Simulation summary

L12 Ni₃Pt / DFT-PBE / crystal density 12.62 g/cc / formation energy ΔEcp relative to the most competing phases -23 meV/atom / cohesive energy (E_coh) 5.02 eV/atom / DOS at the Fermi level 1.71 per eV per atom
CaFeC2 in Amm2 / DFT-r2SCAN / crystal density 3.79 g/cc / cohesive energy (E_coh) 5.56 eV/atom
CuCl in Pnnm / r²SCAN+rVV10 / crystal density 4.42 g/cc / cohesive energy (E_coh) 3.29 eV/atom [experiment: CuCl (F-43m): cohesive energy 143 kcal/mol, or 3.1 eV per atom (four-coordinate structure); CuCl (nantokite, F-43m): density 4.14 g/cm³ (measured specific gravity)]
Mg₄Au in No. 198 / DFT-r2SCAN / crystal density 4.92 g/cc / cohesive energy (E_coh) 2.37 eV/atom / DOS at the Fermi level 0.311 per eV per atom
MgAu₂Ga in No. 194 / DFT-PBE / crystal density 10.81 g/cc / formation energy ΔEcp relative to the most competing phases -10 meV/atom / cohesive energy (E_coh) 2.99 eV/atom / DOS at the Fermi level 0.23 per eV per atom
MgB₂C₂ in No. 62 / DFT-r2SCAN / crystal density 2.43 g/cc / formation energy ΔEcp relative to the most competing phases 37 meV/atom / cohesive energy (E_coh) 6.05 eV/atom
MoPt₂Al₇ in No. 139 / DFT-r2SCAN / crystal density 6.88 g/cc / formation energy ΔEcp relative to the most competing phases 75 meV/atom / cohesive energy (E_coh) 4.86 eV/atom / DOS at the Fermi level 0.32 per eV per atom
Cs₂AuNb₂Cl₅ in No. 139 / r²SCAN+rVV10 / crystal density 5.18 g/cc / formation energy ΔEcp relative to the most competing phases 390 meV/atom / cohesive energy (E_coh) 3.84 eV/atom / DOS at the Fermi level 0.31 per eV per atom
SrLu₂PtO₅ in No. 90 / r²SCAN+rVV10 / crystal density 10.19 g/cc / cohesive energy (E_coh) 6.47 eV/atom
Ca₃CrN₃ in No. 148 / DFT-r2SCAN / crystal density 3.29 g/cc / formation energy ΔEcp relative to the most competing phases 11 meV/atom / cohesive energy (E_coh) 4.52 eV/atom / DOS at the Fermi level 0.20 per eV per atom
OsGa₃ in No. 136 / DFT-r2SCAN / crystal density 9.30 g/cc / formation energy ΔEcp relative to the most competing phases -143 meV/atom / cohesive energy (E_coh) 4.45 eV/atom
LiCo2F6 in P42/mnm / DFT-r2SCAN / crystal density 4.12 g/cc / formation energy ΔEcp relative to the most competing phases 8 meV/atom / cohesive energy (E_coh) 4.27 eV/atom
KNiCrF₆ in No. 74 / r²SCAN+U / crystal density 3.31 g/cc / formation energy ΔEcp relative to the most competing phases 19 meV/atom
LaSi2 in P6/mmm / DFT-r2SCAN / crystal density 4.98 g/cc / formation energy ΔEcp relative to the most competing phases 34 meV/atom / DOS at the Fermi level 0.72 per eV per atom [experiment: LaSi2 (tetragonal, ThSi2 type, I41/amd): density 5 g/cm³]
CoS₂ in No. 12 / DFT-PBEsol / crystal density 4.90 g/cc / DOS at the Fermi level 0.48 per eV per atom [experiment: CoS2 (Pa-3): density 4.732 g/cm³]
Zn₂Mn₇S₉ in No. 156 / DFT-r2SCAN / crystal density 3.54 g/cc / formation energy ΔEcp relative to the most competing phases 9 meV/atom / cohesive energy (E_coh) 3.98 eV/atom
PCl₇ in No. 113 / r²SCAN+D4 / crystal density 1.95 g/cc / formation energy ΔEcp relative to the most competing phases -8 meV/atom
LiMo₄S₈ in No. 187 / DFT-r2SCAN / crystal density 4.30 g/cc / formation energy ΔEcp relative to the most competing phases 78 meV/atom / cohesive energy (E_coh) 4.62 eV/atom / DOS at the Fermi level 0.48 per eV per atom
NiCO3 in R-3c / DFT-PBE / crystal density 4.27 g/cc / formation energy ΔEcp relative to the most competing phases 39 meV/atom / cohesive energy (E_coh) 5.50 eV/atom [experiment: density 4.389 g/cm³ (rhombohedral)]
TlAg3Te2 in C2/m / r²SCAN+rVV10 / crystal density 8.24 g/cc / formation energy ΔEcp relative to the most competing phases 3 meV/atom / cohesive energy (E_coh) 2.97 eV/atom
Hf₂Ti₃Ni₂Os₃ in No. 71 / DFT-r2SCAN / crystal density 12.99 g/cc / formation energy ΔEcp relative to the most competing phases 31 meV/atom / cohesive energy (E_coh) 6.70 eV/atom / DOS at the Fermi level 0.35 per eV per atom
Bi₂CoO₆ in No. 136 / r²SCAN+U / crystal density 8.30 g/cc / formation energy ΔEcp relative to the most competing phases 44 meV/atom / DOS at the Fermi level 0.14 per eV per atom
TlCrS₂ in No. 160 / r²SCAN+rVV10 / crystal density 6.54 g/cc / formation energy ΔEcp relative to the most competing phases 1 meV/atom / cohesive energy (E_coh) 3.92 eV/atom
LiBF₄ in No. 146 / DFT-r2SCAN / crystal density 1.86 g/cc / cohesive energy (E_coh) 5.03 eV/atom [experiment: LiBF4 (P3121): density 1.967 g/cm³]
Cr₂MnC in No. 62 / DFT-PBE / crystal density 7.42 g/cc / formation energy ΔEcp relative to the most competing phases 7 meV/atom / cohesive energy (E_coh) 5.09 eV/atom / DOS at the Fermi level 1.00 per eV per atom
NaNO₃ in No. 160 / DFT-PBE / crystal density 2.17 g/cc / formation energy ΔEcp relative to the most competing phases 35 meV/atom / cohesive energy (E_coh) 4.06 eV/atom [experiment: NaNO3 (R-3c): density 2.26 g/cm³ (293 to 298 K), cohesive energy 1795.4 kJ/mol, or 3.7216 eV per atom (enthalpy of atomisation at 298 K)]
ilmenite-type CuVO₃ in No. 148 / DFT-r2SCAN / crystal density 5.47 g/cc / formation energy ΔEcp relative to the most competing phases -3 meV/atom / cohesive energy (E_coh) 5.33 eV/atom
orthorhombic FeGaO3 in Pna21 / r²SCAN+U / crystal density 5.51 g/cc / formation energy ΔEcp relative to the most competing phases 10 meV/atom [experiment: density 5.53 g/cm³ (orthorhombic, single crystal, X-ray density, Ga(2-x)Fe(x)O3 with x near 1, X-ray diffraction)]
Na2ZnO2 in P21/c / DFT-r2SCAN / crystal density 3.55 g/cc / formation energy ΔEcp relative to the most competing phases 23 meV/atom / cohesive energy (E_coh) 3.38 eV/atom
BeB₂S₄ in No. 84 / DFT-r2SCAN / crystal density 1.57 g/cc / formation energy ΔEcp relative to the most competing phases 137 meV/atom / cohesive energy (E_coh) 4.56 eV/atom
Pb₃WO₆ in No. 8 / r²SCAN+rVV10 / crystal density 9.09 g/cc / cohesive energy (E_coh) 5.20 eV/atom
Pt3Ga in I4/mcm / DFT-PBE / crystal density 17.71 g/cc / formation energy ΔEcp relative to the most competing phases 2 meV/atom / cohesive energy (E_coh) 5.25 eV/atom / DOS at the Fermi level 0.58 per eV per atom